DFT results

tetragonal ordered In0.5Ga0.5BN2 [I-42m]; HSE06; calculated band gap 3.41 eV
tetragonal MoRu5Si4 (molybdenum ruthenium silicide) [P4/mmm]; HSE06 (remark: without LO-TO splitting); highest zone-center phonon frequency 480 cm-1
orthorhombic Ag-In-Bi compound Ag2InBi3 [Amm2]; PBEsol; formation energy 0.09 eV/atom
Pt2PN3 [P21]; r2SCAN; volume 11.0 Å³/atom
cubic NbMoF6 (niobium molybdenum fluoride) [Fm-3m]; PBEsol; calculated band gap 0.00 eV
tetragonal Co-Pt-Zn compound CoPt4Zn [P4/mmm]; rVV10; formation energy -0.22 eV/atom
tetragonal RhPdP (rhodium palladium phosphide) [P4/nmm]; PBEsol; lowest optical phonon at the zone centre (negative if imaginary) 32.15 cm⁻¹
rhombohedral Sn6NO [R-3]; PET-OMat-S (machine-learned potential) (remark: doubtful: it relaxed to a cell whose proportions differ from the given one's by over 8%); volume 22.3 Å³/atom